crystal & space group & case & functional & result \\
\hline
tetragonal Ba4AsNTe & I4mm & element: Ba & PBEsol, harmonic & lowest optical phonon frequency at Γ (PBEsol, negative if imaginary) -23 cm⁻¹; highest Γ-point phonon frequency without LO-TO splitting (PBEsol) 372 cm⁻¹; lowest cell-doubling zone-boundary phonon frequency from PBEsol (imaginary frequencies given as negative) -22 cm⁻¹; most negative phonon frequency (PBEsol, 0 if no imaginary modes) -23 cm⁻¹; maximum lattice vibrational frequency at the PBEsol level 397 cm⁻¹ \\
NeCs2PdI6 & Fm-3m & element: Cs & PBEsol, harmonic & lowest optical phonon frequency at Γ (PBEsol, negative if imaginary) 16 cm⁻¹; highest Γ-point phonon frequency without LO-TO splitting (PBEsol) 214 cm⁻¹; lowest cell-doubling zone-boundary phonon frequency from PBEsol (imaginary frequencies given as negative) 15 cm⁻¹; most negative phonon frequency (PBEsol, 0 if no imaginary modes) 0 cm⁻¹; maximum lattice vibrational frequency at the PBEsol level 215 cm⁻¹; PBEsol mean phonon frequency ⟨ω⟩ 77 cm⁻¹ \\
tetragonal Ba4SbAsO & I4mm & element: Ba & PBEsol, harmonic & lowest optical phonon frequency at Γ (PBEsol, negative if imaginary) 39 cm⁻¹; highest Γ-point phonon frequency without LO-TO splitting (PBEsol) 266 cm⁻¹; lowest cell-doubling zone-boundary phonon frequency from PBEsol (imaginary frequencies given as negative) 19 cm⁻¹; most negative phonon frequency (PBEsol, 0 if no imaginary modes) 0 cm⁻¹; maximum lattice vibrational frequency at the PBEsol level 357 cm⁻¹; PBEsol mean phonon frequency ⟨ω⟩ 108 cm⁻¹ \\